Computed values

Within r²SCAN, indium germanide (InGe) in No. 123 (remark: doubtful: the k-mesh, or the interpolation on it, may be too coarse) is found to have an energy of mixing from In and Ge in the I4/mmm structure of 19.93 meV/atom.